Computed values

We ran r2SCAN on K₃Cr(CN)₆ (space group P2₁/c) and found that its electron occupation of the 2p subshell per nitrogen atom is 3.6 and its band center ε_2p − E_VBM of occupied N states is -2.29 eV.
We ran r2SCAN on ordered LaNi₂In₀.₅Al₀.₅ (space group P-3m1) and found that its electron occupation of the 5s subshell per indium atom is 1.2, its mean energy of the filled indium 5s states measured from the Fermi level is -6.50 eV, its electron occupation of the 5p subshell per indium atom is 2.4, its mean energy of the filled indium 5p states measured from the Fermi level is -2.77 eV, its electron occupation of the 3p subshell per aluminum atom is 2.3 and its mean energy of the filled aluminum 3p states measured from the Fermi level is -2.65 eV.
We ran r2SCAN on NbVRu (space group P4/nmm) and found that its electron occupation of the 4d subshell per niobium atom is 4.2, its mean energy of the filled niobium 4d states measured from the Fermi level is -1.96 eV, its electron occupation of the 3d subshell per vanadium atom is 3.9, its mean energy of the filled vanadium 3d states measured from the Fermi level is -2.42 eV, its electron occupation of the 4d subshell per ruthenium atom is 7.3 and its mean energy of the filled ruthenium 4d states measured from the Fermi level is -3.17 eV.
When Au₅Zn₅Ga₂ (space group P-1) is calculated with r2SCAN, the electron occupation of the 5d subshell per gold atom is 9.7, the mean energy of the filled gold 5d states measured from the Fermi level is -5.16 eV, the electron occupation of the 3d subshell per zinc atom is 10, the mean energy of the filled zinc 3d states measured from the Fermi level is -7.76 eV, the electron occupation of the 4s subshell per gallium atom is 1.5 and the mean energy of the filled gallium 4s states measured from the Fermi level is -6.66 eV.
When Lu₂CuPo₂O₆(SO₄)₂ (space group P-1) is calculated with r2SCAN+U, the electron occupation of the 5d subshell per lutetium atom is 1.2, the band center ε_5d − E_VBM of occupied Lu states is -3.72 eV, the electron occupation of the 4f subshell per lutetium atom is 14, the band center ε_4f − E_VBM of occupied Lu states is -2.13 eV, the electron occupation of the 3d subshell per copper atom is 9.2 and the band center ε_3d − E_VBM of occupied Cu states is -3.15 eV.
We ran r2SCAN on Ra₂Ti₆O₁₁N₂ (space group Cm) and found that its electron occupation of the 3d subshell per titanium atom is 2.0, its band center ε_3d − E_VBM of occupied Ti states is -3.32 eV, its electron occupation of the 2p subshell per oxygen atom is 5.0, its band center ε_2p − E_VBM of occupied O states is -2.84 eV, its electron occupation of the 2p subshell per nitrogen atom is 4.1 and its band center ε_2p − E_VBM of occupied N states is -1.73 eV.
We ran r2SCAN on Sc₃Rh₂Sn (space group P4/mmm) and found that its electron occupation of the 3d subshell per scandium atom is 1.8, its mean energy of the filled scandium 3d states measured from the Fermi level is -2.51 eV, its electron occupation of the 4d subshell per rhodium atom is 8.4, its mean energy of the filled rhodium 4d states measured from the Fermi level is -2.98 eV, its electron occupation of the 5s subshell per tin atom is 1.4 and its mean energy of the filled tin 5s states measured from the Fermi level is -7.75 eV.
When Rb₂PbO₃ (space group Cmc2₁) is calculated with r2SCAN, the electron occupation of the 2p subshell per oxygen atom is 5.0 and the band center ε_2p − E_VBM of occupied O states is -1.03 eV.
We ran r2SCAN on LuHS (space group P-6m2) and found that its electron occupation of the 5d subshell per lutetium atom is 2.1, its electron occupation of the 4f subshell per lutetium atom is 14, its band center ε_4f − E_VBM of occupied Lu states is -4.31 eV, its electron occupation of the 1s subshell per hydrogen atom is 1.1, its band center ε_1s − E_VBM of occupied H states is -3.90 eV and its electron occupation of the 3p subshell per sulfur atom is 4.6.
We ran r2SCAN+rVV10 on BaTeF (space group C2/m) and found that its electron occupation of the 2p subshell per fluorine atom is 5.7 and its band center ε_2p − E_VBM of occupied F states is -4.80 eV.
When KCuPuTe3 (space group Cmcm) is calculated with r2SCAN+rVV10, the electron occupation of the 3p subshell per potassium atom is 6.0, the band center ε_3p − E_VBM of occupied K states is -13.96 eV, the electron occupation of the 3d subshell per copper atom is 9.8, the band center ε_3d − E_VBM of occupied Cu states is -2.17 eV, the electron occupation of the 6d subshell per plutonium atom is 2.5 and the electron occupation of the 5f subshell per plutonium atom is 5.2.
When C₆H₄Cu₂N₂S₂ (space group Ama2) is calculated with r2SCAN+rVV10, the electron occupation of the 3d subshell per copper atom is 9.7, the band center ε_3d − E_VBM of occupied Cu states is -1.88 eV, the electron occupation of the 2p subshell per carbon atom is 2.5, the band center ε_2p − E_VBM of occupied C states is -6.16 eV, the electron occupation of the 2p subshell per nitrogen atom is 3.5 and the band center ε_2p − E_VBM of occupied N states is -5.68 eV.
When LaMgGa (space group P-62m) is calculated with r2SCAN, the electron occupation of the 4p subshell per gallium atom is 2.8 and the mean energy of the filled gallium 4p states measured from the Fermi level is -1.57 eV.
We ran r2SCAN+rVV10 on C₉H₆BrNO (space group P2₁/c) and found that its electron occupation of the 2p subshell per carbon atom is 2.8, its band center ε_2p − E_VBM of occupied C states is -4.85 eV, its electron occupation of the 1s subshell per hydrogen atom is 0.7, its band center ε_1s − E_VBM of occupied H states is -6.12 eV, its electron occupation of the 2p subshell per oxygen atom is 4.1 and its band center ε_2p − E_VBM of occupied O states is -5.40 eV.
When Ba2AmOsO6 (space group Fm-3m) is calculated with r2SCAN, the electron occupation of the 5p subshell per barium atom is 5.9, the mean energy of the filled barium 5p states measured from the Fermi level is -13.13 eV, the electron occupation of the 6d subshell per americium atom is 1.4, the mean energy of the filled americium 6d states measured from the Fermi level is -4.60 eV, the electron occupation of the 5f subshell per americium atom is 6.2 and the mean energy of the filled americium 5f states measured from the Fermi level is -1.16 eV.
When CeSb₂ (space group Cmce) is calculated with r2SCAN+rVV10, the electron occupation of the 5d subshell per cerium atom is 2.2, the mean energy of the filled cerium 5d states measured from the Fermi level is -2.49 eV, the electron occupation of the 4f subshell per cerium atom is 1.1, the mean energy of the filled cerium 4f states measured from the Fermi level is -0.35 eV, the electron occupation of the 5s subshell per antimony atom is 1.6 and the mean energy of the filled antimony 5s states measured from the Fermi level is -9.02 eV.
When HfZr₂Ge₂ (space group P4/mbm) is calculated with r2SCAN, the electron occupation of the 4p subshell per germanium atom is 3.0 and the mean energy of the filled germanium 4p states measured from the Fermi level is -3.02 eV.
We ran r2SCAN on Pd₄Au₂Ga (space group P1) and found that its electron occupation of the 4p subshell per gallium atom is 2.0 and its mean energy of the filled gallium 4p states measured from the Fermi level is -3.99 eV.
We ran r2SCAN on Cs₃Pb₂P₇O₂₁ (space group P-1) and found that its electron occupation of the 3p subshell per phosphorus atom is 1.2, its band center ε_3p − E_VBM of occupied P states is -5.83 eV, its electron occupation of the 2p subshell per oxygen atom is 5.0 and its band center ε_2p − E_VBM of occupied O states is -3.10 eV.
We ran r2SCAN on ScHfRhPd (space group F-43m) and found that its electron occupation of the 4d subshell per palladium atom is 9.2 and its mean energy of the filled palladium 4d states measured from the Fermi level is -4.07 eV.
We ran r2SCAN on K₃GdV₂O₈ (space group P2₁/m) and found that its electron occupation of the 3d subshell per vanadium atom is 3.0, its band center ε_3d − E_VBM of occupied V states is -2.82 eV, its electron occupation of the 2p subshell per oxygen atom is 4.9 and its band center ε_2p − E_VBM of occupied O states is -1.73 eV.
We ran r2SCAN on La₂Au₄Ga₃Sn (space group P-4m2) and found that its electron occupation of the 5d subshell per lanthanum atom is 2.1, its mean energy of the filled lanthanum 5d states measured from the Fermi level is -2.43 eV, its electron occupation of the 4f subshell per lanthanum atom is 0.2, its mean energy of the filled lanthanum 4f states measured from the Fermi level is -1.89 eV, its electron occupation of the 5d subshell per gold atom is 9.5 and its mean energy of the filled gold 5d states measured from the Fermi level is -5.13 eV.
When CaRu₂GeC (space group Cmcm) is calculated with r2SCAN, the electron occupation of the 4d subshell per ruthenium atom is 7.4, the mean energy of the filled ruthenium 4d states measured from the Fermi level is -2.79 eV, the electron occupation of the 4s subshell per germanium atom is 1.4, the mean energy of the filled germanium 4s states measured from the Fermi level is -9.39 eV, the electron occupation of the 4p subshell per germanium atom is 3.0 and the mean energy of the filled germanium 4p states measured from the Fermi level is -3.45 eV.
We ran r2SCAN+rVV10 on Ba₃Te₂S (space group Immm) and found that its electron occupation of the 5p subshell per barium atom is 6.0, its band center ε_5p − E_VBM of occupied Ba states is -12.47 eV, its electron occupation of the 5s subshell per tellurium atom is 1.8, its band center ε_5s − E_VBM of occupied Te states is -9.29 eV, its electron occupation of the 5p subshell per tellurium atom is 5.4 and its band center ε_5p − E_VBM of occupied Te states is -0.99 eV.